Task: estimate the DFT-r2SCAN result for Pt5Rh2 (C2/m).
Answer: maximum atomic magnetic moment μ_max 1.04 μB, magnetic polarization J 0.45 T, abs(P(E_F)) 4 % and magnetic energy difference ΔE = E_other − E_FM (lowest-energy other order) 32 meV per magnetic atom

Q: What does r2SCAN+rVV10 give for Lu6O12W (R-3)?
A: The maximum M_2 (longitudinal acoustic mode) is 1.28 10⁻¹⁵ s³/kg, the Brillouin figure (n⁷p²/ρv)_max is 75.0 10⁻⁹ m² s/kg, the pressure dependence of the mean index of refraction d⟨n⟩/dP is 2.13 10⁻³ per GPa and the max. stress optical coefficient (SOC) is 5.71 per TPa.

Task: estimate the DFT-HSE06 result for Cu2S2SeSn (Cmc21).
Answer: volume 21.4 A^3/atom

Task: estimate the DFT-r2SCAN result for Mn2Zr (P63/mmc).
Answer: maximum atomic magnetic moment μ_max 3.40 μB, magnetic polarization J 0.00 T, abs(P(E_F)) 0.00 % and magnetic energy difference ΔE = E_other − E_FM (lowest-energy other order) -150 meV per magnetic atom

Q: What does r2SCAN+rVV10 give for tin sesquiselenide (P-3m1)?
A: The formation energy is -0.43 eV atom⁻¹.

Task: estimate the DFT-r2SCAN result for O5PaRb4 (I4) (remark: the magnetic order is undecided).
Answer: total magnetic moment per atom 0.10 μ_B/atom

Q: What does HSE06, on the structure from r2SCAN, of the electrons alone, at long wavelengths give for Al2MgN4Si (I-42m)?
A: The HSE06 birefringence is 0.033 and the HSE06 refractive index is 2.036.

Q: What does r2SCAN+rVV10 give for AuBa2Bi (Fm-3m)?
A: The shear modulus of elasticity is 17 GPa and the Young's modulus E is 45 GPa.

Task: estimate the DFT-HSE06 result for OSc2Se2 (P21/c).
Answer: calculated bandgap 2.11 eV

Task: estimate the r2SCAN+U result for barium manganate(V) (R-3m).
Answer: total magnetic moment per atom 0.00 μ_B/atom

Task: estimate the DFT-r2SCAN result for orthorhombic perovskite SZO (Pnma).
Answer: formation energy -3.60 eV atom⁻¹
In experiments on SrZrO3 (Pnma), the formation enthalpy is -1778.2 kJ/mol, or -3.686 eV/atom (298 K).

Task: estimate the DFT-HSE06 result for Br4InRb (Pnna).
Answer: volume 41.7 A^3/atom

Task: estimate the DFT-r2SCAN result for AgCuSe4SiZn (I-4).
Answer: κ_L along a at 300 K (BTE, r2SCAN) 1.64 W/(m·K), κ_L along b at 300 K (r2SCAN, phonon BTE) 1.64 W/(m·K), c-axis lattice thermal conductivity at 300 K from the Boltzmann transport equation with r2SCAN 1.17 W/(m·K), phonon mean free path at 50% cumulative lattice thermal conductivity at 300 K (BTE, r2SCAN) 42.6 nm, average LTC at 300 K excluding isotope scattering, from r2SCAN Boltzmann transport calculations 1.49 W/(m·K) and four-phonon scattering fraction for heat-carrying modes at 300 K from the Boltzmann transport equation with r2SCAN 18.3 %

Task: estimate the DFT-r2SCAN result for Hf4MnN2 (Cmcm).
Answer: width of the hyperbolic energy window 0.10 eV, chroma C* 4, L* 75, redness (a*) 2, CIELAB b* 3.4 and lowest principal plasma energy 1.33 eV

Q: What does G0W0 from r2SCAN give for Ag3Hf (Pmmn) (start: r²SCAN)?
A: The hot-electron lifetime at 2 eV (G0W0) is 5.0 fs, the G₀W₀ IMFP for 2 eV electrons is 1.19 nm, the G0W0 hole lifetime at 2 eV is 5.6 fs, the hole λ_inel (2 eV, G₀W₀) is 3.3 nm and the G₀W₀ IMFP for 5 eV electrons is 0.6 nm.

Task: estimate the DFT-r2SCAN result for the (100) facet of BaI4Sn (P2/c).
Answer: surface energy σ 0.12 J m⁻²

Task: estimate the DFT-r2SCAN result for B6Ta5 (Cmmm).
Answer: plasma frequency anisotropy ω_p,mid/ω_p,max along the principal axes 0.96, fraction of incident solar radiation absorbed by a flat surface 40 %, T_vis (daylight, 10 nm thick film) 24.4 %, plasmonic figure of merit −ε′/ε″ at 555 nm 0.01, reflectance at 555 nm 52 % and reflectance contrast between polarisations at 555 nm 5 points

Task: estimate the r2SCAN with the coupling to phonons result for N5Zr4 (C2/m).
Answer: Sommerfeld constant from r2SCAN with any spin-orbit coupling correction included 8.17 mJ/(mol K²)

Task: estimate the PBE0 result for smirnite (Bi2O5Te).
Answer: formation energy -1.13 eV atom⁻¹

Task: estimate the DFT-HSE06 result for Cd3ClI2P (Pm).
Answer: calculated lowest direct bandgap 2.16 eV

Task: estimate the vdW-DF3-opt2 result for AsSc3Te2 (C2/m).
Answer: formation energy -1.31 eV atom⁻¹

Q: What does DFT-r2SCAN give for AsOY2 (Pmmn)?
A: The volumetric mass density is 5.32 g/cm^3, the ΔE vs. competing phases is 44 meV atom⁻¹, the atomisation energy per atom is 5.96 eV atom⁻¹ and the density of states at the Fermi energy is 0.33 per eV per atom.

Task: estimate the PBEsol, harmonic result for copper tantalum telluride (P-43m) (element: Te).
Answer: 1D u_rms (Te, 298 K, PBEsol) 0.1041 angstrom

Task: estimate the DFT-HSE06 result for calcite-type InBO3 (R-3c).
Answer: calculated lowest direct bandgap 5.19 eV

Q: What does DFT-r2SCAN give for the (100) facet of Mo3O12Rb2Th (C2/c)?
A: The surface energy σ is 0.30 J m⁻².

Q: What does HSE06 with spin-orbit coupling where it matters, at 300 K give for GeS4Zn2 (I-42m)?
A: The conduction-band DOS effective mass from HSE06 is 0.31 m_e.

Task: estimate the Boltzmann equation in r2SCAN+rVV10, with Cu's mass set to 107.9 result for AlBe2CuTe4 (I-42m) (temperature: 300, mass of: Cu, mass: 107.9).
Answer: directionally averaged κ_L at 300 K from the r2SCAN phonon BTE with one element's mass altered 13.14 W/(m·K), largest eigenvalue of κ_lat (r2SCAN, phonon BTE, T = 300 K, one element's mass altered) 13.67 W/(m·K), r2SCAN BTE phonon thermal conductivity κ_ph in the direction of poorest heat conduction at 300 K, with one element assigned a different mass 12.08 W/(m·K), κ_L,max/κ_L,min at 300 K (r²SCAN, BTE, mass of one element modified) 1.13, mean phonon thermal conductivity of the isotopically pure crystal at 300 K from the Boltzmann transport equation in r2SCAN, with the mass of one element altered 13.74 W/(m·K) and average frequency-normalised phonon broadening at 300 K from Boltzmann transport in r2SCAN with a modified mass for one element 0.68 %

Task: estimate the DFT-r2SCAN result for magnesium orthogermanate (C2/m).
Answer: κ_L along the highest-κ direction at 300 K (r2SCAN, BTE) 15.23 W/(m·K)

Q: What does Boltzmann equation in r2SCAN+rVV10 give for CdHg2Te3 (Imm2) (temperature: 300)?
A: The mean fractional phonon linewidth at T = 300 K from r²SCAN Boltzmann transport calculations is 6.53 % and the r2SCAN BTE coherent share of κ_lat at 300 K is 12.16 %.

Q: What does r2SCAN+rVV10, with HSE06's ε∞ give for Zn3Mn9O16 (P-4m2)?
A: The ε(0) is 11.1.

Q: What does DD-r2SCANH with spin-orbit coupling give for CuOSeY (P4/nmm)?
A: The calculated bandgap is 2.64 eV.
In the lab, it shows an optical gap of 2.58 eV (polycrystal, bulk sample).

Task: estimate the DFT-r2SCAN result for Fe3Zn5 (Cmmm).
Answer: bulk modulus B_0 126 GPa